Calculations on YInSeS [P-6m2] with r2SCAN+rVV10 yield a c_V(298 K) of 0.304 J g⁻¹ K⁻¹.

Calculations on AgCoPdO4 [Imma] (evaluated at temperature T = 300 K) with r2SCAN+U yield a median free path ℓ of the phonons that carry heat of 19 nm, a median group velocity of heat-carrying phonons of 2.5 km s⁻¹ and a median τ of heat-carrying phonons of 9.5 ps.